{"formula": "Ti3Mo3CN2", "sg": "P31m", "xc": "r2SCAN meta-GGA", "ΔEf [eV per atom]": -0.84}